First-principles data

According to r2SCAN+rVV10, CoCp(CO)2 adsorbed on α-cristobalite SiO2(101) with 4.9 Si-CH3 per nm² (associative (non-dissociative) adsorption at 0.61 nm⁻²) has a minimum non-bonding separation of adsorbate Co from surface H of 2.93 Å and a largest change in Co-C bond length on adsorption of 0.013 Å.